Computed values

monoclinic HfGeSi4N8 (space group Pm, No. 6) by PET-OMAD-S (machine-learned potential) (remark: doubtful: the cell and its end members may not have kept one structure) → energy of mixing from GeSi2N4 and HfSi2N4 in the Pm structure 21.20 meV/atom